Computed values

According to PBEsol, a (112̄0)-oriented surface of Ge₂SiC [P3m1] (slab thickness = 3.6 Å) has a density of states within about 0.2 eV of the Fermi level of 0.125 states/eV per atom.
At the LDA level, SrTiNi₂Sb₂ [R3m] shows a density of states within about 0.2 eV of the Fermi level of 0.315 states/eV per atom.